First-principles data

BaAg2Te2 in Pnma, (010) surface, 4.6 Å film
functional: HSE06 hybrid DFT
calculated minimum direct energy gap: 2.229 eV

NaHClBr in Cm
functional: HSE06 hybrid DFT
calculated minimum direct energy gap: 5.759 eV

AgHS in Ama2
functional: TPSS
calculated minimum direct energy gap: 1.103 eV

KLi2Sb in Pmmn
functional: GW (G0W0@r2SCAN)
calculated minimum direct energy gap: 1.917 eV

SrAg₂GeS₄ in I222, (001) face, 3.8 Å slab
functional: mBEEF
calculated minimum direct energy gap: 2.232 eV

wurtsalt ZnZrN2 in P3m1, (11-20) surface, 4.9 Å film
functional: HISS
calculated minimum direct energy gap: 3.348 eV

indium gallium selenide (InGaSe₂) in C2/m, 2D sheet, 1-layer
functional: HSE12
calculated minimum direct energy gap: 2.903 eV

CuSe2Cl in P21/c, sheet, 5 layers
functional: HSE06+D3(BJ)
calculated minimum direct energy gap: 1.678 eV
experimental value: bulk CuSe2Cl (P21/c): optical gap = 1.6 eV (single crystal, 298 K, spectral reflectance)